Calculations on the gas-phase dissociation CuCp(SMe2)⁺ → CuCp⁺ + Me2S with ωB97M-V//ωB97X-D3(BJ) (remark: not checked against measurements) yield a fragmentation energy at 0 K of 2.21 eV.
With harmonic transition-state theory on rev-vdW-DF2, we obtain for WO2Cl* dissociation to WOCl* + O* at the (110) surface of tungsten (remark: this method missed its lab check on barriers) a log10 of the forward rate constant in s⁻¹ at 200 °C of 11.3, a log10 of the forward rate constant in s⁻¹ at 300 °C of 11.6, a log10 of the forward rate constant in s⁻¹ at 400 °C of 11.8 and a log10 of the reverse rate constant in s⁻¹ at 300 °C, per site at unit coverages of 4.2.
With HISS + transition-state theory with a kT/h prefactor, we obtain for an O vacancy near the interface of amorphous Al2O3 on bixbyite In2O3(001) (7.2 Å into the bixbyite In2O3 from interface 2, total charge +1, reaction: H in the O vacancy → the vacancy + H on a nearby anion) (remark: one path at one site in one model; may include a change elsewhere in the stack; not checked against measurements) a log10 of the ZPE-corrected forward rate constant in s⁻¹ at 125 °C of -8.9, a log10 of the ZPE-corrected forward rate constant in s⁻¹ at 400 °C of 0.2, a log10 kr (s⁻¹, ZPE-corrected, T = 125 °C) of 6.5 and a log10 kr (s⁻¹, ZPE-corrected, T = 400 °C) of 9.3.
Calculations on Ti-doped polar orthorhombic Hf0.5Zr0.5O2 (Pca2₁) with Ti on 6.25% of cation sites ((111) film at 0% biaxial strain, one quasi-random Hf15Zr15Ti2O64 cell, uniform polarization reversal with the polar and spacer layers swapping roles) with r²SCAN+rVV10 (remark: this method missed its lab check; another path to the same state is lower; real films switch at far lower fields) yield a homogeneous-switching coercive field from the path's steepest slope, forward of 11.5 MV/cm and an intrinsic coercive field for backward switching, from the steepest slope of the energy path of 11.4 MV/cm.
With B3LYP-D4/C-PCM with no outer waters, we obtain for [Zn(NO2)(H2O)4]⁺(aq) (distorted octahedral, singlet, ligand bound by 2 O; ligand, in any protonation state: nitrite) a d(O–H) of the most positively charged hydrogen of 0.972 Å, a zero point energy EZP of 283.2 kJ/mol and a Zn coordination number of 6.
With ωB97M-V/SMD//B3LYP-D4, we obtain for the aqueous cleavage of the Hf-O bond of Hf(OH)3-OAl(OH)2(H2O) (a cluster model of doped or mixed HfO2) by water (3 further explicit waters, in pure water, hydrolysis) (remark: this method missed its lab check; the metal has fewer neighbors than in many solids, so may react far more easily than its film; the metal may hold too few waters; ωB97M-V's barriers on metals are below measured ones; forms with a further bridge, which can be much lower, were left out) an electronic part (gas phase) of the Gibbs activation barrier at 25 °C of 83.6 kJ/mol, a continuum solvation correction ΔΔG_solv to the free-energy barrier at 25 °C of -25.6 kJ/mol, a zero-point correction to the Gibbs free energy barrier at 25 °C of 1.4 kJ/mol, a ΔH_therm contribution to ΔG‡(25 °C) of -4.7 kJ/mol and an entropy correction (-TΔS) to the Gibbs activation energy at 25 °C of 9.7 kJ/mol.
Calculations on the gas-phase ion-pair formation e⁻ + PtCl2(CO) → PtCl(CO)⁺ + Cl⁻ + e⁻ with ωB97M-V//ωB97X-D3(BJ) (remark: not checked against measurements) yield a thermochemical threshold Eth(0 K) of 8.71 eV.
Calculations on an O atom (bonded to 1 In and 2 Ga; 3.50 Å from the defect) at interstitial H (charge -1; as H on metal; nearest metals Ga at 1.6 Å, Ga at 2.0 Å, Ga at 2.4 Å, In at 3.1 Å and Ga at 3.2 Å) in amorphous indium gallium oxide with an atomic In:Ga ratio of 1:5 with LAK on r²SCAN geometries (remark: such values missed their lab check; a learned potential made the glass; usually not the lowest form at this charge) yield a ¹⁷O NMR quadrupolar coupling parameter C_Q of 5.65 MHz.
With HSE06+D3(BJ)//r²SCAN+rVV10, we obtain for a 6-atom Ru cluster on bare AlN(10-10) (lowest form found, unreacted with the surface) (remark: the same calculation in r2SCAN+rVV10 missed its lab check; a larger cell may hold a lower, longer shape; the program warned about an electronic state; the flat form isn't level) an Eb = [n E_adatom/slab − E_cluster/slab − (n − 1) E_slab]/n of 1.32 eV, a cohesive energy per atom of the adsorbed cluster, including its bonding to the surface, vs. free atoms (positive = bound) of 4.28 eV and an E_frag (4 + 2 atoms, fragments adsorbed) of 2.73 eV.
With ωB97M(2)//PBE0-D3(BJ), we obtain for the gas-phase reaction B(NCO)3 → B(NCO)2 + NCO (remark: not checked against measurements) a reaction enthalpy for bond cleavage at 298 K of 557.1 kJ/mol.
With RPBE//rev-vdW-DF2, we obtain for the reaction MoCl5* → MoCl4* + Cl* on Si-terminated tetragonal MoSi2(112) precovered with 19.4 Mo per nm² (1.24 nm² cell) (remark: the saddle has no imaginary mode on a rigid slab; further bonds break past the saddle) an apparent activation energy relative to the gas-phase reactant of -6.14 eV.
Calculations on Ti_Ga in corundum-type Ga2O3 (charge +1, no free-carrier scattering, averaged over directions) with r²SCAN + T-matrix and Boltzmann transport (remark: this method missed its lab check on dopants that give free carriers; the defect's scattering is probably a little low) yield a n_defect for a 10% reduction in κL at 300 K of 3.6e+20 cm^-3.
With RPBE on r²SCAN+rVV10 geometries, we obtain for one Sb atom on free-standing single-layer h-BN with a tetravacancy (one N and its three neighbours) having 6 H-terminated rim atoms, one H each (remark: the same calculation in r2SCAN+rVV10 missed its lab check) an adsorption energy at the most stable site, relative to the isolated atom (positive = bound) of -0.09 eV, a saddle-point energy for permeation relative to the free atom of 2.66 eV, an energy relative to an adatom on the pristine sheet at its deepest site of -0.02 eV and an energy relative to an adatom on the pristine sheet at the transition state for passing through of 2.54 eV.
With optB88-vdW on rev-vdW-DF2 geometries, we obtain for an ordered monolayer of the alkyne C20H38 (R-C≡CH → RCC* + ½ H2, R = octadecyl) on clean Cu(100) (4.51 molecules per nm², 2 per cell) (remark: not checked against measurements) a ΔE_rxn per molecule (vs uncoated surface + gas, negative if favourable) of -3.02 eV.
Calculations on the H⁻ + BH(OH)⁺ ion-pair channel of gas-phase BH2(OH) under electron impact with ωB97M-V//ωB97X-D3(BJ) (remark: not checked against measurements) yield a thermochemical threshold Eth(0 K) of 10.52 eV.
With HSE06 on r²SCAN geometries, we obtain for a Ga atom (bonded to 4 O; 3.60 Å from the defect) at an O vacancy (charge +2; the missing O was bonded to 2 In and 2 Zn; nearest metals In at 2.0 Å, Zn at 2.5 Å, In at 2.6 Å, Zn at 3.1 Å and Zn at 3.3 Å) in amorphous InGaZnO4 with a low mass density of 5.53 g cm⁻³ (remark: such values missed their lab check; a learned potential made the glass; includes a lasting rearrangement of the glass) a nuclear quadrupole coupling constant C_Q of ⁷¹Ga of 18.6 MHz.